Calculated properties

PBE0-D3(BJ)//ωB97X-D3(BJ) run on gaseous TaHCl⁺, triplet, cation of: chlorohydridotantalum (remark: the singlet is spin-contaminated, so the true gap is probably about twice this) finished: E(singlet) − E(triplet) = 0.26 eV
HSE run on α-quartz SiO2 (space group P3221), C on O's site, charge 0, spin 1, about C1 symmetry, nucleus: Si with 3 O at 1.61 to 1.62 Å and 1 C at 1.79 Å, 1.79 Å from the atom with the most spin, the higher in isotropic coupling's size of 2 such finished: net spin within the atom's Voronoi cell = 0.045 electrons, site-projected net spin of s character (PAW sphere) = -0.007 electrons, p-projected spin magnetization within the atom's PAW sphere = -0.003 electrons, d contribution to the site's PAW-sphere spin magnetisation = 0.019 electrons
r²SCAN run on layered hexagonal (held flat) AlN with Ca on 12.5% of the cation sites and Ti on 12.5% of the cation sites, stress-free, one quasi-random Al36Ca6Ti6N48 cell (remark: the same calculation in HSE06 missed its lab check) finished: calculated bandgap (counting any defect levels) = 1.10 eV
PBEsol ΔSCF on r2SCAN+rVV10 geometries run on clean (100)-oriented TiN surface, C atom (bonded to O and Ru, and to Ti of the surface; one of 2 alike) of intact adsorbed tricarbonyl(2,3-dimethylbutadiene)ruthenium, at a coverage of 0.86/nm² (remark: its lab check passed, but had no case like this) finished: C 1s BE (vs. EF, one-point calibration to experiment) = 285.61 eV
a collision-limit estimate on ωB97M(2)//PBE0-D3(BJ) run on gas-phase reaction Zr(tBu)(OMe)3 → Zr(OMe)3 + tBu (remark: not checked against measurements) finished: log10(k∞,max/s⁻¹) at 200 °C = -7.3, log10(k∞,max/s⁻¹) at 300 °C = -2.4, log10(k∞,max/s⁻¹) at 400 °C = 1.0
r²SCAN run on a-InGaZnO₄, Zn atom (with a share of the trapped electrons; neighbours O at 1.96 and 2.00 Å; nearest metal Ga at 2.49 Å; 1.65 Å from the defect) at an O vacancy (charge 0; the missing O was bonded to 2 Ga and 2 Zn; nearest metals Ga at 1.4 Å, Zn at 1.6 Å, Zn at 2.3 Å, Ga at 2.4 Å and Zn at 3.5 Å) (remark: such values missed their lab check; a learned potential made the glass) finished: electric quadrupole interaction constant C_Q(⁶⁷Zn) = 37.7 MHz, quadrupolar asymmetry = 0.68
GGA-PBEsol run on β-phase Si₃N₄ (0001) surface with areal densities of 6.0 NH₂/nm² and 6.0 NH/nm², band of the antisymmetric N-H stretch of NH2 bonded to Hf and Si (mixed with the N-H stretch of weakly hydrogen-bonded NH bonded to two Si; one mode per cell) at the reacting site after the step N-H* + Hf(NMe2)4 → N-Hf(NMe2)3* + HNMe2, computational cell 1.5 nm² in area (remark: the product may have lower forms) finished: d_avg of the bonds involved in the stretching mode = 1.027 angstrom
ωB97X-D3(BJ) run on gaseous NiOF⁺, quintet, cation of: fluorooxonickel (remark: a ground state's spin is unsure) finished: Hirshfeld charge on Ni = 0.92 e, Hirshfeld charge on O = 0.23 e, Hirshfeld charge on F = -0.16 e, Hirshfeld spin population ρ_spin(Ni) = 1.90, Hirshfeld spin population ρ_spin(O) = 1.81, Hirshfeld spin population ρ_spin(F) = 0.29
CCSD(T)//ωB97X-D3(BJ) run on neutral loss of CH₂ on electron ionization of gaseous CF₃CH₂ (products: CF₃⁺ + CH₂ + 2 e⁻), parent molecule: 2,2,2-trifluoroethyl radical (remark: not checked against measurements) finished: thermochemical threshold Eth(0 K) = 13.61 eV
rev-vdW-DF2//r2SCAN+rVV10 run on fluorinated α-Al₂O₃(0001) with 10.2 F/nm², reaction Al(C2H5)2* + F* + Zn(C2H5)2(g) → Al(C2H5)3* + ZnF(C2H5)(g) at a top Al atom (originally bonded to 3 F and 3 O), reconstructed surface, 1.37 nm² cell (remark: not checked against measurements; a state may be metastable; the starting site has a lower form; the surface has many rebuilt forms, and lower ones may exist) finished: ΔE_uptake of the ligand = 1.10 eV
DD-PBE0 run on F on O's site in amorphous In-Ga-Zn oxide (In:Ga:Zn = 2:2:1), Fermi level at the conduction band minimum, against ½F2 and ½O2 (remark: a learned potential made the glass; not checked against measurements; some sites trap no further electrons; some of its traps are shallow in r2SCAN, and may ionise in a larger cell) finished: std. dev. of formation energy over sites, q = -1 = 0.44 eV
PBEsol + harmonic transition-state theory on rescaled r2SCAN geometries and vibrations run on an extra Cl atom in amorphous Ti37Al27C36, mean over cells, no tunneling (remark: not checked against measurements; a site's energy may be too low, if the glass itself settled; a most stable site has a host atom moved to another place, and a lower one may have been missed; mostly host atoms move at a saddle, so the prefactor is poor; for H in metallic glasses such barriers are mostly above the measured ones; a learned potential made the glass; may be off by several orders of magnitude) finished: lg(D/(m²·s⁻¹)) at 25 °C = -47.3, lg(D/(m²·s⁻¹)) at 100 °C = -39.2, lg(D/(m²·s⁻¹)) at 400 °C = -24.9
HSE06 (partly with r2SCAN force constants) + T-matrix and Boltzmann transport run on 4H-silicon carbide (space group #186), Mgᵢ defect, 4H structure, charge state +2, defect density 1e20 cm^-3, orientationally averaged, electron-phonon scattering not included (remark: the same calculation in r2SCAN missed its lab check on dopants that give free carriers; the defect's scattering is probably a little low; from a small supercell, whose images affect the defect strongly) finished: kL (T = 300 K, boundary scattering length 20 nm) = 24.3 W m⁻¹ K⁻¹, kL (T = 300 K, boundary scattering length 100 nm) = 55.9 W m⁻¹ K⁻¹, kL (T = 300 K, boundary scattering length 1000 nm) = 133 W m⁻¹ K⁻¹
r2SCAN+rVV10 run on m-HfO₂ (1̄11) slab in vacuum (P21/c, 5 cation layers), 4 H₂O(ads) per side per cell, cell area 44 Å² (remark: not checked against measurements; some molecules are loosely bound and turn easily; sensitive to the arrangement of H) finished: relaxation of the metal-layer spacing d_1,2 compared with the bulk crystal (first layer on the side with the higher vacuum energy level) = -0.2 %, relaxation of the metal-layer spacing d_2,3 compared with the bulk crystal (first layer on the side with the higher vacuum energy level) = 0.1 %, relaxation of the metal-layer spacing d_3,4 compared with the bulk crystal (first layer on the side with the higher vacuum energy level) = 0.2 %, relaxation of the metal-layer spacing d_4,5 compared with the bulk crystal (first layer on the side with the higher vacuum energy level) = -0.1 %
HSE06 on r2SCAN geometries run on magnesia (space group #225), decohesion between adjacent (211) planes, cleaved between atomic layers 0.86 Å apart, each surface terminated by both Mg and O (remark: not checked against measurements) finished: relaxed work of separation W_sep in the 1×1 surface cell (both surfaces combined) = 6.02 J/m2
r2SCAN + Landauer transport run on Cl substituting for Al at the Σ5 (210)[001] symmetric tilt grain boundary in L12 Al3Sc, 2.68 solute atoms per nm² (remark: this method missed its lab check on pure metals' clean boundaries; the solute changed the boundary's structure) finished: additional specific resistance due to the solute = 0.57 fΩ m², area-specific resistance = 2.11 fΩ m², 1 − T̄ (T̄ = mean electron transmission probability) = 54.8 %, area-normalised Landauer conductance, G/A = 0.2599 ×10¹⁵ S/m²
r2SCAN+rVV10 run on free-standing (110) slab of tetragonal (P42/nmc) ZrO₂ with 6 cation layers, 3.6 × 3.6 × 5.2 Å cell setting, each surface with 1 × (2 N in place of 3 O) per 26 Å² cell (remark: not checked against measurements; it may have no barrier to the lower form; only metastable) finished: relaxation of the metal-layer spacing d_1,2 compared with the bulk crystal (first layer on the side with the higher vacuum energy level) = -2.7 %, relaxation of the metal-layer spacing d_2,3 compared with the bulk crystal (first layer on the side with the higher vacuum energy level) = 0.6 %, relaxation of the metal-layer spacing d_3,4 compared with the bulk crystal (first layer on the side with the higher vacuum energy level) = -0.1 %, relaxation of the metal-layer spacing d_4,5 compared with the bulk crystal (first layer on the side with the higher vacuum energy level) = 0.4 %, relaxation of the metal-layer spacing d_5,6 compared with the bulk crystal (first layer on the side with the higher vacuum energy level) = -9.0 %
DD-PBE0 on HSE06 geometries run on zinc-blende GaP (space group F-43m), interstitial Ga, charge 0, spin 1/2, about Cs symmetry, nucleus: P with 4 Ga at 2.33 to 2.36 Å, 5.16 Å from the atom with the most spin (remark: this charge is never the stable one; the state is in doubt) finished: net spin within the atom's Voronoi cell = 0.013 electrons
a collision-limit estimate on PBE0-D3(BJ) run on gas-phase reaction ZrCl3(NiPr2) → ZrCl3 + NiPr2 (remark: not checked against measurements) finished: log10(k∞,max/s⁻¹) at 200 °C = -21.3, log10(k∞,max/s⁻¹) at 300 °C = -14.1, log10(k∞,max/s⁻¹) at 400 °C = -9.0
r2SCAN+rVV10 run on single Co adatom on one pseudomorphic layer of Pd grown on Ru(0001) (remark: this method missed its lab check on metal adatoms; the added element's arrangement is assumed) finished: E_ads (vs. isolated atom, negative = bound) = -3.269 eV
harmonic transition-state theory on r2SCAN+rVV10//rev-vdW-DF2 run on fragmentation of surface-bound MoO(NH)Cl₃ into surface-bound MoOCl₃ and NH on the (001) face of beta-Mo₂N terminated by molybdenum and nitrogen (remark: the same calculation in rev-vdW-DF2 missed its lab check on barriers) finished: base-10 logarithm of the forward reaction rate constant in s⁻¹ at 200 °C = 0.7, base-10 logarithm of the forward reaction rate constant in s⁻¹ at 300 °C = 2.9, base-10 logarithm of the forward reaction rate constant in s⁻¹ at 400 °C = 4.5, log10 of the reverse rate constant in s⁻¹ at 300 °C, per site at unit coverages = -2.4
HSE run on β-gallium(III) oxide, Siᵢ defect, μi = μi(pure element) for every species (remark: a lower state may be missing; not checked against measurements) finished: E_form (EF at midgap) = -2.29 eV, preferred defect charge q with the electron chemical potential at mid-gap = 4 e, ΔEf(q = +4) with the Fermi energy at the VBM = -10.74 eV
RPBE//rev-vdW-DF2 run on the reaction CH2CH2CCCHCHC* + O* → CHCH2CCCHCHC* + OH* on Ir(211) (remark: not checked against measurements) finished: ΔE_rxn (species adsorbed separately) = -0.05 eV
ωB97M-V//ωB97X-D3(BJ) run on gaseous FeCp(CO)2⁻, anion of: dicarbonyl(cyclopentadienyl)iron finished: lowest-energy spin multiplicity = 1